Simulation summary

Task: estimate the HSE06-D3(BJ)//r2SCAN+rVV10 result for the reaction [C11H19O2]* + HfCl4 → Cl* + [C11H19O2]HfCl3 at a full inhibitor layer of 2,2,6,6-tetramethyl-3,5-heptanedione (enol) (bound by Hthd + OH* → C11H19O2* + H2O; 1.4 per nm²) on amorphous SiO₂ surface bearing 4.1 OH groups per nm² (simulation cell cross-section 1.45 nm²) (remark: not checked against measurements; an unconfirmed saddle; one patch of a glass that a learned potential made; the reference layer relaxed to a lower form; the slab has a lower form).
Answer: transition-state energy (relative to the separated reactants) 1.25 eV and activation barrier (from the adsorbed state) 2.33 eV